GGA-PBE predicts that monoclinic Ir2CoNi5Si8 [Pm] (+1% uniaxial strain along [010]) has a longest distance from Co to its first shell of neighbours of 2.860 Å and a mean transverse strain of -0.400 %.
GGA-PBEsol predicts that Co3Fe [C2/m] (-2.4% biaxial strain in the (001) plane) has a longest distance from Co to its first shell of neighbours of 2.517 Å and a strain normal to the (001) plane of 2.416 %.
GGA-PBE gives monoclinic RuIrCo2 [C2/m] (+0.8% uniaxial strain along [010]) a longest distance from Co to its first shell of neighbours of 2.674 Å and a mean transverse strain of -0.186 %.
GGA-PBEsol predicts that orthorhombic Co2NiPt2CuAl6 [Pmm2] (+1.6% uniaxial strain along [001]) has a longest distance from Co to its first shell of neighbours of 2.548 Å and a mean transverse strain of -0.498 %.
GGA-PBEsol predicts that monoclinic Co2Ni2SiGe3 [Pm] (-0.8% biaxial strain in the (001) plane) has a longest distance from Co to its first shell of neighbours of 2.861 Å and a strain normal to the (001) plane of 0.859 %.
DFT-LDA predicts that monoclinic TiVCo2Si2 [P21/m] (+1% biaxial strain in the (001) plane) has a longest distance from Co to its first shell of neighbours of 2.297 Å and a strain normal to the (001) plane of -0.762 %.
GGA-PBE gives orthorhombic IrCo2 [Immm] (+4.5% biaxial strain in the (010) plane) a longest distance from Co to its first shell of neighbours of 2.777 Å and a strain normal to the (010) plane of -4.625 %.
GGA-PBEsol gives tetragonal Ti2Ta2NbCo5 [P4/mmm] (remark: doubtful) a longest distance from Co to its first shell of neighbours of 3.017 Å.
GGA-PBE predicts that orthorhombic WMoCo2Al4 [Pmm2] (-0.5% biaxial strain in the (001) plane) (remark: not the ground state) has a longest distance from Co to its first shell of neighbours of 2.950 Å and a strain normal to the (001) plane of 0.472 %.
GGA-PBE predicts that orthorhombic FeCo7 [Cmm2] has a longest distance from Co to its first shell of neighbours of 2.523 Å.
GGA-PBEsol gives orthorhombic KCoO2 [Cmme] (+2% biaxial strain in the (110) plane) a longest distance from Co to its first shell of neighbours of 1.742 Å and a strain normal to the (110) plane of -0.850 %.
GGA-PBEsol predicts that Co3NiSi8 [Cmmm] (-4.5% biaxial strain in the (001) plane) has a longest distance from Co to its first shell of neighbours of 2.298 Å and a strain normal to the (001) plane of 3.686 %.